compound; space group; functional; remark; result
Li2Pt2Zn3Al; P-4m2; r2SCAN meta-GGA; -; "Re(ε) at 633 nm -17; optical dielectric constant (imaginary part, 633 nm) 5.4"
Fr3UCl6; P2_1/c, No. 14; r2SCAN+U; -; net spin moment 0.30 Bohr magnetons per atom
PaSi2; P6/mmm, No. 191; r2SCAN meta-GGA; -; "mean net atomic charge of Pa from Bader analysis 1.54 e; mean net atomic charge of Si from Bader analysis -0.77 e"
C10H11BrN3O3Re; P-1, No. 2; r2SCAN+rVV10; -; energy offset between the first and second valence bands 0.00 eV
C9H4Cl3IO; P-1; r2SCAN+rVV10; -; "mean net atomic charge of C from Bader analysis 0.11 e; mean net atomic charge of H from Bader analysis 0.11 e; mean net atomic charge of O from Bader analysis -1.13 e; mean net atomic charge of I from Bader analysis 0.42 e; mean net atomic charge of Cl from Bader analysis -0.23 e"
FeGa2Al6; P-62m, No. 189; r2SCAN meta-GGA; -; net spin moment 0.00 Bohr magnetons per atom
FePt5Ga2; Cmmm, No. 65; r2SCAN meta-GGA; -; "gallium 4p occupation number per atom 2.2; mean energy of the filled gallium 4p states measured from the Fermi level -4.97 eV"
Na2HTeSO5F3; P21/c; r2SCAN meta-GGA; -; "hydrogen 1s occupation number per atom 0.3; hydrogen 1s band centre (filled states only, valence band top at zero) -6.93 eV; tellurium 5s occupation number per atom 1.6; tellurium 5s band centre (filled states only, valence band top at zero) -8.48 eV; tellurium 5p occupation number per atom 1.7; tellurium 5p band centre (filled states only, valence band top at zero) -5.16 eV"
MgZrPt4Zn2; P4/mmm; r2SCAN meta-GGA; -; resistivity–mean free path product along the worst axis 45.4 ×10⁻¹⁶ Ω m²
Na4Ag2AsP; Amm2; r2SCAN meta-GGA; -; ΔHf -0.45 eV atom⁻¹
ScTiRuIr; F-43m, No. 216; r2SCAN meta-GGA; -; "3d-projected local density of states at the Fermi level per eV per scandium atom 0.066; 3d-projected local density of states at the Fermi level per eV per titanium atom 0.17; 4d-projected local density of states at the Fermi level per eV per ruthenium atom 0.083; 5d-projected local density of states at the Fermi level per eV per iridium atom 0.046"
KAgHoCl5; C2/c; r2SCAN+rVV10; -; "effective mass of electrons in the [101] direction 0.46 m_e; me* along b 0.53 m_e; me* at 9° from [10−1] 0.89 m_e"
Y2MnRh4P3; P-4m2, No. 115; r2SCAN meta-GGA; metallic, and in good metals electrons carry most of the heat; "bulk-to-shear modulus ratio 2.60; longitudinal wave speed cL 5.77 km s⁻¹; sound velocity vT (shear mode) 2.91 km s⁻¹; mean sound speed 3.26 km s⁻¹; Debye temperature θD 385 K; minimum lattice contribution to the thermal conductivity 1.0 W m-1 K-1"
Sr2TiO3F2; P4/nmm, No. 129; r2SCAN meta-GGA; -; "mean net atomic charge of Sr from Bader analysis 1.66 e; mean net atomic charge of Ti from Bader analysis 2.27 e; mean net atomic charge of O from Bader analysis -1.29 e; mean net atomic charge of F from Bader analysis -0.86 e"
Co3MnN4; I-42m, No. 121; r2SCAN meta-GGA; -; "mean Bader atomic volume of cobalt 9.3 Å^3; mean Bader atomic volume of manganese 8.2 Å^3; mean Bader atomic volume of nitrogen 10.7 Å^3"
TiP2O7; P21/c; r2SCAN shifted to the HSE06 gap; -; "static index of refraction (electronic only) 1.77; high-frequency dielectric constant 3.15; RI at 589 nm 1.82; Δn (long-wavelength limit) 0.040; birefringence Δn at 589 nm 0.047; constringence 25"
LiZnInF6; P4_2nm, No. 102; r2SCAN meta-GGA; -; "ab-plane effective electron mass 0.57 m_e; electron effective mass along [001] 0.54 m_e"
TaRh6Zn5; Cmmm, No. 65; r2SCAN meta-GGA; -; mean imaginary part of the interband dielectric function from 800 to 2500 nm 30
Sr2Zn6Si3; P-62m, No. 189; r2SCAN meta-GGA; -; "reflectance (λ = 450 nm) 57 %; reflectance (λ = 550 nm) 52 %; reflectance (λ = 633 nm) 48 %; reflectance (λ = 650 nm) 47 %"
Tl2CdUS4; P2/m, No. 10; r2SCAN+rVV10; -; "Vzz(Cd) 3.02 ×10²¹ V/m²; Cd-site field-gradient asymmetry parameter 0.63"
BaNiGe; Pnma, No. 62; r2SCAN meta-GGA; -; "germanium 4p occupation number per atom 3.6; mean energy of the filled germanium 4p states measured from the Fermi level -2.28 eV"
RaMgAs2; Fmm2; r2SCAN+rVV10; -; average volume per atom 28.4 Å³ per atom
C22H22N6O4; P-1, No. 2; r2SCAN+rVV10; -; ΔHf -0.18 eV atom⁻¹
CrGa2; P4/mmm, No. 123; r2SCAN meta-GGA; With all its spins parallel, the crystal lies 187 meV per spin above this order in r2SCAN, which is far more than in the model. So its spins don't follow the model, and none of these values can be relied on; average spin moment per Cr atom including induced moments 2.26 μ_B
Rb5SmO4; Pmmn; r2SCAN+rVV10; -; "first-neighbor distance r(Sm–O) 2.22 angstrom; first-neighbor distance r(Rb–O) 2.78 angstrom"
Ca3Ga3Si; C2/m, No. 12; r2SCAN meta-GGA; -; "3d-projected local density of states at the Fermi level per eV per calcium atom 0.45; 4s-projected local density of states at the Fermi level per eV per gallium atom 0.061; 4p-projected local density of states at the Fermi level per eV per gallium atom 0.52; 3p-projected local density of states at the Fermi level per eV per silicon atom 0.27"
Na2CeTiS4; P2/m, No. 10; r2SCAN meta-GGA; -; net spin moment 0.25 Bohr magnetons per atom
Sc6C2AsSe3; C2/m; r2SCAN meta-GGA; -; "11 component of the elastic stiffness tensor in Voigt notation 193 GPa; 12 component of the elastic stiffness tensor in Voigt notation 46.5 GPa; 13 component of the elastic stiffness tensor in Voigt notation 63.0 GPa; 22 component of the elastic stiffness tensor in Voigt notation 210 GPa; 23 component of the elastic stiffness tensor in Voigt notation 67.2 GPa; 33 component of the elastic stiffness tensor in Voigt notation 192 GPa"
Cs4AcO4; C2/m, No. 12; HSE06 hybrid DFT; -; calculated Eg 0.97 eV
RbGaAs; C2/m, No. 12; r2SCAN+rVV10 shifted to the HSE06 gap; -; "calculated energy difference ΔE (absorption onset minus band gap) 0.39 eV; direct absorption onset at α = 10 μm⁻¹ 1.92 eV; α_dir(589 nm) 13 per μm; limiting efficiency of a 0.5-micrometre-thick solar cell based on the direct absorption spectrum 18.9 %"
BaEuH2I2; P4mm, No. 99; r2SCAN+rVV10; -; "m*_DOS (electrons) 0.70 m_e; conduction-band effective DOS at room temperature 1.5e+19 cm⁻³; energy separation to the next conduction band of the same spin 0.25 eV; density of states effective mass of holes 40 m_e; effective DOS Nv (T = 300 K) 6.4e+21 cm⁻³; E(VB) − E(VB−1) in the spin channel of the valence-band maximum 0.00 eV"
C22H16Cl4CuS18; P-1, No. 2; r2SCAN+rVV10; -; "conduction-band effective mass at 3° to the b direction 4.2 m_e; electron effective mass at 7° from the normal to the ab plane 27 m_e"